Computed values

ScCu₂GaO₄ in #164, neutral V_Ga, supercell of 32 atoms; HSE06; calculated widest DOS gap near the Fermi level E_F 1.876 eV; calculated HOMO-LUMO gap 0.000 eV; total spin moment per cell 3 μ_B; largest local spin magnetic moment μ_spin 0.280 μ_B
CsHfBr3 in P63/mmc; PET-OMat-S (machine-learned potential); volume per atom 34.7 Å^3/atom